Computed values

According to r²SCAN+rVV10 with HSE06 band edges, the BaPdS2(110) [Cmcm]/RbSmO2(0001) [R-3m] interface (remark: 4f levels left out) has a valence offset (film less substrate) of -0.23 eV and a conduction offset (film less substrate) of -3.91 eV.
At the r²SCAN+rVV10 with HSE06 band edges level, the KYS2(0001) [R-3m]/silver indium sulfide (101) [I-42d] interface shows a valence offset (film less substrate) of 1.29 eV and a conduction offset (film less substrate) of 3.08 eV.
According to r²SCAN+rVV10 with HSE06 band edges, the ScPtSb(100) [F-43m]/Sr3Ti2O7(001) [I4/mmm] interface has a valence offset (film less substrate) of 2.27 eV and a conduction offset (film less substrate) of -0.41 eV.
According to r²SCAN+rVV10 with HSE06 band edges, the strontium oxide (100) [Fm-3m]/germanium selenide (001) [Pnma] interface has a valence offset (film less substrate) of -2.44 eV and a conduction offset (film less substrate) of 1.00 eV.